amorphous ZrO2, one N2 molecule, at one cell's lowest site, centred 2.19 Å from the nearest atom of the undisturbed glass, closest contact N to O 2.28 Å | PBE0-D3(BJ) on r2SCAN+rVV10 geometries (remark: not checked against measurements; a learned potential made the glass; for the intact gas, which may also react with the glass) | gas insertion energy E_ins (w.r.t. the free gas, negative for binding) 1.38 eV
aqueous species Cu(C6H4O2)2²⁻, square planar, doublet, ligand bound by 4 phenolic O; ligand, in any protonation state: catecholate | ωB97M-V/SMD//B3LYP-D4 with no outer waters | energy of the highest occupied molecular orbital -6.876 eV | orbital energy of the possibly diffuse LUMO 0.872 eV | implicit-solvent free energy of solvation -710.8 kJ mol⁻¹ | dipole moment μ about the centre of mass 0.02 D
InP (indium monophosphide) [F-43m, no. 216], ordered S-for-P substitution (1 per 8 P sites), cell formula In8P7S, SG F-43m, charge 0 | RPBE | average lattice constant a (per host unit cell) 6.064 Å
surface decomposition of SiF3N(CH3)2* to SiF2N(CH3)2* + F* on the Si termination of NiSi2(111) | harmonic transition-state theory on RPBE//rev-vdW-DF2 (remark: DFT didn't follow the whole path; the reactant is unbound in this method, so this means little) | 200 °C forward rate constant, log10(k/s⁻¹) 0.1 | 300 °C forward rate constant, log10(k/s⁻¹) 2.0 | 400 °C forward rate constant, log10(k/s⁻¹) 3.2